Simulation summary

Calculations on a Li–F defect pair (Li<sub>Ga</sub>–F<sub>i</sub>) in gallium nitride (charge -2, spin 1/2, about Cs symmetry, nucleus: Ga with 4 N at 1.93 to 1.98 Å, 1.93 Å from the atom with the most spin, mean of 2 alike) with DD-PBE0 on HSE06 geometries yield a nuclear quadrupole coupling constant (NQCC) of gallium-69 of 20.0 MHz and a Voronoi atomic spin population ρ of -0.006 electrons.